Calculated properties

At the ωB97M-V//ωB97X-D3(BJ) level, the gas-phase dissociation Si(OMe)3(dmp) → Si(OMe)3 + dmp (dmp: 3-dimethylaminopropyl) (remark: not checked against measurements) shows a bond dissociation energy at 0 K of 4.14 eV. According to B2GP-PLYP-D3(BJ)//ωB97X-D3(BJ), the gas-phase dissociation ZrH(iPr)3 → ZrH(iPr)2 + iPr (remark: not checked against measurements) has a bond dissociation energy at 0 K of 2.82 eV. According to B2GP-PLYP-D3(BJ)//ωB97X-D3(BJ), the gas-phase dissociation Cu(nacnac)(N2) → Cu(N2) + nacnac (nacnac: N,N'-dimethyl-2,4-pentanediiminato) (remark: not checked against measurements; spin-contaminated; a ligand is only loosely held, with no true bond) has a bond dissociation energy at 0 K of 4.48 eV. At the PBE0-D3(BJ)//ωB97X-D3(BJ) level, the gas-phase dissociation Cu(acac)(py) → Cu(py) + acac (acac: acetylacetonato, py: pyridine) (remark: not checked against measurements) shows a bond dissociation energy at 0 K of 4.01 eV. At the B2GP-PLYP-D3(BJ)//ωB97X-D3(BJ) level, the gas-phase dissociation Zr(NMe2)3(O2CH) → Zr(NMe2)3 + O2CH (remark: not checked against measurements) shows a bond dissociation energy at 0 K of 5.93 eV. At the PBE0-D3(BJ)//ωB97X-D3(BJ) level, the gas-phase dissociation IrCp(vtms) → Ir(vtms) + Cp (vtms: vinyltrimethylsilane) (remark: not checked against measurements) shows a bond dissociation energy at 0 K of 4.28 eV. At the ωB97M-V//ωB97X-D3(BJ) level, the gas-phase dissociation CoCp(CO)(CNMe) → CoCp(CO) + CNMe (CNMe: methyl isocyanide) (remark: not checked against measurements; the double hybrid and the other functionals disagree) shows a bond dissociation energy at 0 K of 1.15 eV. According to B2GP-PLYP-D3(BJ)//ωB97X-D3(BJ), the gas-phase dissociation La(OEt)3 → La(OEt)2 + OEt (remark: not checked against measurements; a structure keeps a stray imaginary mode) has a bond dissociation energy at 0 K of 4.60 eV.